Computed values

Formula  Symmetry  System  Functional  Remark  Result
amorphous In-Ga-Zn oxide (In:Ga:Zn = 5:1:6)  -  O atom (bonded to 2 In and 2 Zn; 2.82 Å from the defect) at interstitial H (charge -1; as H on metal; nearest metals Zn at 1.7 Å, In at 2.0 Å, In at 2.8 Å, In at 3.0 Å and Zn at 3.1 Å)  HSE06 on r2SCAN geometries  such values missed their lab check; a learned potential made the glass; usually not the lowest form at this charge  C_Q(¹⁷O) 2.65 MHz
clean Si(001)-2×1, with its top layer of Ge  -  reaction BH3(g) → BH2* + H* (dissociative adsorption) at the two atoms of one dimer (bare Ge and bare Ge), 2.36 nm² cell  rev-vdW-DF2//r2SCAN+rVV10  r2SCAN+rVV10 missed its lab check on barriers  transition-state energy relative to the adsorbed state 0.16 eV; transition state energy with respect to the isolated reactants -1.11 eV; E_a,rev 0.16 eV
gaseous AsOBr2  -  name: dibromooxoarsenic  ωB97M-V without VV10//ωB97X-D3(BJ)  -  dipole moment μ 2.20 D
SiN(C(CH3)(NCH(CH3)2))(CH(CH3)2) adsorbed on Ni-terminated δ-Ni2Si(100) (axes b < a < c)  -  -  RPBE//rev-vdW-DF2  the same calculation in rev-vdW-DF2 missed its lab check; the surface itself rearranges  E_f (vs. CH4(g), NH3(g), SiH4(g), H2(g)) 7.30 eV
gaseous [Cu(NMe2)]2  -  -  PBE0-D3(BJ)  -  μ 0.00 D; E(HOMO) -5.08 eV; calculated E_LUMO − E_HOMO 3.75 eV; E_ZPE 431.4 kJ mol⁻¹; S⦵(298 K) 432 J/(mol K); harmonic frequency of the strongest IR band 2961 cm-1
a-HfO2 surface after ligand exchange of 0.8 OH/nm² by F, starting from 6.7 OH/nm²  -  reaction OH(surface) + 1/2 F2(g) → F(surface) + 1/2 O2(g) + 1/2 H2(g), in-plane supercell area: 1.20 nm2  RPBE//r2SCAN+rVV10  not checked against measurements; one patch of a glass that a learned potential made  average reaction energy from zero to this coverage -1.13 eV
HI adsorbed on Mo(321)  -  -  detailed balance with unit sticking on r2SCAN+rVV10//rev-vdW-DF2  the same calculation in rev-vdW-DF2 missed its lab check on binding energies  log10 of the desorption rate constant in s⁻¹ at 200 °C 4.1; log10 of the desorption rate constant in s⁻¹ at 300 °C 5.9; log10 of the desorption rate constant in s⁻¹ at 400 °C 7.2
NiCl2(10-14) surface with one added formula unit of NiCl2  -  reaction Ni* + PEt3(g) → Ni(PEt3)* at the added Ni atom (originally bonded to 4 Cl), in-plane supercell area: 1.44 nm2  RPBE//r2SCAN+rVV10  not checked against measurements; another spin state is close in energy; its electronic state is in doubt  reaction energy of the ligand's uptake -1.20 eV
aqueous [Sn(C2O4)(OH)2]²⁻  -  distorted seesaw, singlet, ligand bound by 2 carboxyl O; ligand, in any protonation state: oxalate  ωB97M-V/SMD//B3LYP-D4 with no outer waters  -  IAO partial charge of Sn 1.01 e; intrinsic atomic orbital charge on the oxalate ligand -1.69 e; mean IAO partial charge on the OH ligands -0.66 e; IAO charge on the most positive H 0.366 e
two-atom system of uncharged Al and As in free space  -  lowest-energy electronic state found  scalar-relativistic r2SCAN  -  highest occupied molecular orbital energy at a separation of 1.8 Å -5.67 eV; highest occupied molecular orbital energy at a separation of 2 Å -5.44 eV; highest occupied molecular orbital energy at a separation of 2.2 Å -5.10 eV
dissociation of adsorbed SiCl3OH into adsorbed SiCl2OH and adsorbed Cl on the Ru/Si-terminated (110) surface of CsCl-type RuSi  -  -  r2SCAN+rVV10//rev-vdW-DF2  not checked against measurements  reaction energy E_rxn, non-interacting separate adsorbates -0.73 eV
benzene adsorbed on bare θ-TaN(0001), ending in Ta  -  non-dissociative adsorption, θ = 1.12 nm⁻²  vdW-DF2  the same calculation in r2SCAN+rVV10 missed its lab check; the surface is metastable, as it has a lower form  energy of adsorption, negative when adsorption is favorable -0.43 eV
SiH2Me2 adsorbed on hydroxylated α-Al2O3(0001), with 15.3 bridging OH per nm²  -  non-dissociative adsorption, θ = 0.73 nm⁻²  HSE06-D3//r2SCAN+rVV10  not checked against measurements  energy of adsorption, negative when adsorption is favorable -0.50 eV
reaction Si(CH3)(N(C(CH3)(NCH3))(CH3))* → Me-amd* + SiCH3* on Ni(111)  -  Me-amd: N,N'-dimethylacetamidinate  RPBE//rev-vdW-DF2  -  activation barrier relative to the adsorbed reactant 0.20 eV
Ti(N(CH3)2) adsorbed on Si-terminated C54-TiSi2(111)  -  -  rev-vdW-DF2  -  smallest bond length between Ti of the adsorbate and Si of the surface 2.59 Å; minimum Ti-Ti bond length between adsorbate and surface 2.73 Å; Ti–C bond length in the adsorbate 2.64 Å; Ti–N bond length in the adsorbate 1.88 Å; longest C-N bond length in the adsorbate 1.45 Å
polar orthorhombic (Pca21) HfO2 with Ta on 6.25% of the cation sites and N on 3.12% of the anion sites  -  stress-free, one quasi-random Hf30Ta2O62N2 cell  r2SCAN  -  mean strain-clamped static permittivity, electronic plus ionic 22.6; κ along the long axis a (static, fixed strain) 19.7; b-axis static k value at fixed strain 24.5; static k value along the polar c axis at fixed strain 23.7
amorphous oxide with a metal composition of In:Ga:Zn = 5:1:3  -  O atom (bonded to 3 In and 1 Zn; 3.09 Å from the defect) at an O vacancy holding two H (charge 0; as two H on metals; the missing O was bonded to 3 In and 1 Zn; nearest metals In at 2.0 Å, In at 2.5 Å, Zn at 2.5 Å, In at 2.7 Å and In at 2.8 Å)  HSE06 on r2SCAN geometries  such values missed their lab check; a learned potential made the glass; includes a lasting rearrangement of the glass  C_Q(¹⁷O) 1.16 MHz
InAl7N8  Cm, No. 8  titanium at an interstitial site (Ti_i), alloy with an ordered atomic arrangement  r2SCAN  the spin is unsure; a lower state may be missing  N_unpaired (q = +4) 0.0; N_unpaired (q = +3) 1; N_unpaired (q = +2) 2; N_unpaired (q = +1) 3; μ_Ti in the PAW sphere at defect charge state q = +3 0.80 μB; μ_Ti in the PAW sphere at defect charge state q = +2 1.45 μB
polar orthorhombic ZrO2 (space group Pca2_1) with 6.25% of the cations replaced by Sc and 3.12% of the anions replaced by F  -  no applied stress, one quasirandom Zr30Sc2O62F2 supercell, single-domain homogeneous reversal, Pbcm-mediated, O crossing from one side of the cation planes to the other  LDA  the same calculation in r2SCAN+rVV10 missed its lab check; real films switch at far lower fields  intrinsic coercive field from max. dE/dP along the path, forward switching 14.0 MV/cm; intrinsic coercive field for backward switching, from the steepest slope of the energy path 14.0 MV/cm
gaseous RhCl(CO)2  -  name: dicarbonylchlororhodium  ωB97M-V without VV10//ωB97X-D3(BJ)  -  dipole moment μ 3.25 D
pristine Cu(111)  -  reaction [C6H6N]* + Hf(OtBu)4 → OtBu* + [C6H6N]Hf(OtBu)3 (Hf(OtBu)4 = tetrakis(tert-butoxo)hafnium) at a full inhibitor layer of aniline (bound by aniline → C6H6N* + ½ H2; 5.4 per nm²), at a gas pressure of 10 Pa, in a 1.48 nm² simulation cell  transition-state theory on r2SCAN+rVV10  not checked against measurements; a surface atom is drawn up, over an unknown barrier; with estimated vibrations  Arrhenius-form activation energy for release of the gaseous product from the surface at 250 °C 1.26 eV; log10 A (s⁻¹) for desorption of the gaseous product at 250 °C 19.6; 250 °C desorption rate constant of the gaseous product, as log10(k/s⁻¹) 7.5
amorphous In-Ga-Zn oxide (In:Ga:Zn = 1:1:4)  -  Ga atom (neighbours O at 1.82, 1.89, 1.89, 2.04 and 2.09 Å; nearest metal Zn at 2.84 Å; 2.35 Å from the defect) at interstitial H (charge 0; as H on metal; nearest metals Zn at 1.8 Å, Zn at 2.1 Å, Ga at 2.4 Å, Zn at 2.4 Å and Zn at 2.9 Å)  HSE06 on r2SCAN geometries  a learned potential made the glass; this method's Ga and In couplings were 30 to 70% too small in two measured radicals; the isotropic part lacks core polarization; this form is never the stable one in HSE06  A_iso(⁶⁹Ga) -55.1 MHz; ⁶⁹Ga hyperfine tensor principal component with the smallest absolute value -53.9 MHz; intermediate-magnitude principal value of the ⁶⁹Ga hyperfine tensor -54.6 MHz; largest-magnitude principal value of the ⁶⁹Ga hyperfine tensor -56.8 MHz
gaseous SiCl3(OSiMe3)  -  name: trichloro(trimethylsiloxy)silane  binary-encounter-Bethe (BEB) theory on Hartree-Fock orbitals with an ωB97M-V threshold  not checked against measurements  rate coefficient for ionization by electron impact (Maxwell–Boltzmann distribution, k_BT_e = 2 eV) 3.1e-16 m³/s; rate coefficient for ionization by electron impact (Maxwell–Boltzmann distribution, k_BT_e = 3 eV) 3.2e-15 m³/s; rate coefficient for ionization by electron impact (Maxwell–Boltzmann distribution, k_BT_e = 5 eV) 2.5e-14 m³/s; rate coefficient for ionization by electron impact (Maxwell–Boltzmann distribution, k_BT_e = 10 eV) 1.5e-13 m³/s
CH3CH⁺ (rearranged) + H + 2e⁻ channel in the electron ionization of gas-phase C2H5  -  parent molecule: ethyl radical  r2SCAN-D4//ωB97X-D3(BJ)  not checked against measurements  0 K thermochemical limit for the reaction 11.93 eV